At the SCAN level, ordered Mg1.5Cd0.5Ge (No. 224) (remark: doubtful: it includes the strain energy of another functional's geometry) shows a ΔH_f of -0.2 eV atom⁻¹. According to r2SCAN+rVV10, the (001) surface of Mn2Fe (C2/c) (9.8 Å film) has a theoretical band gap E_g of 0.0 eV.